{"formula": "IrNi5", "sg": "P-62m, hexagonal", "case": "(10-10)-oriented surface, 7.5 Å film", "xc": "PBEsol", "surface energy [J/m²]": 2.50}
{"formula": "Sr2PtPd3Si4", "sg": "C222, orthorhombic", "xc": "r2SCAN", "unit cell dimension a [Å]": 6.044, "b [Å]": 6.060, "c-axis length [Å]": 10.10}
{"formula": "TbNi2P2", "sg": "I4/mmm, tetragonal", "xc": "r2SCAN", "DOS within ~0.2 eV of EF [states/eV per atom]": 1.087, "spin polarisation near the Fermi level [%]": -73.25, "largest on-site spin moment [Bohr magnetons]": 5.796}
{"formula": "Cs2SeCl6", "sg": "Fm-3m, cubic", "case": "(110)-oriented surface, 14.5 Å film", "xc": "r2SCAN", "EA [eV]": 4.12}